Formula	Case	Method	Remark	Cl 2p3/2 core-electron binding energy (CEBE) from EF on a scale anchored to one measured line [eV]
bare Ru(0001)	Cl atom (bonded to 3 Ru of the surface) of reacted SiCl2 (split into ClSi (on Ru) and Cl (on Ru)), coverage 0.99 per nm²	r2SCAN ΔSCF on r2SCAN+rVV10 geometries	its lab check passed, but had no case like this; other products may be lower	198.79